trigonal Sn<sub>3</sub>S<sub>4</sub>Se<sub>2</sub> in P-3m1
functional: MACE-MPA-0+D3(BJ) (machine-learned potential)
elastic stiffness c44: 10.59 GPa

trigonal Zr<sub>2</sub>Sn<sub>3</sub>S<sub>5</sub>Se<sub>5</sub> in P3m1
functional: PET-OMat-S+D3(BJ) (machine-learned potential)
elastic stiffness c44: 9.38 GPa

hexagonal CaZn<sub>3</sub>Cu<sub>2</sub> in P6/mmm
functional: PET-MAD-S 1.6 (machine-learned potential)
elastic stiffness c44: 47.27 GPa
highest phonon frequency at q = 0 for the cell used in the calculation: 238.7 cm-1
E<sub>mix</sub> (ref. CaZn<sub>5</sub> and CaCu<sub>5</sub>, both P6/mmm): -47.34 meV per atom
VRH Poisson's ratio: 0.289
polycrystalline longitudinal sound velocity: 4.472 km s⁻¹
S-wave velocity of the polycrystalline material: 2.435 km s⁻¹

Tl2VCS in P-6m2
functional: PET-OMat-S (machine-learned potential)
elastic stiffness c44: 15.61 GPa
VRH Poisson's ratio: 0.321
polycrystalline longitudinal sound velocity: 3.406 km s⁻¹
S-wave velocity of the polycrystalline material: 1.749 km s⁻¹
θ<sub>D</sub> from the mean sound velocity: 213.4 K